First-principles data

According to HSE06, the point defect Ir(Ga) in gallium(III) nitride (charge -1, spin 3/2, about C3v symmetry, nucleus: Ga with 4 N at 1.93 to 1.95 Å, 6.38 Å from the atom with the most spin, mean of 6 alike) (remark: the sign means little, as η is near 1) has a quadrupole coupling eQVzz/h of ⁶⁹Ga of -4.01 MHz and a field-gradient asymmetry η of 0.96.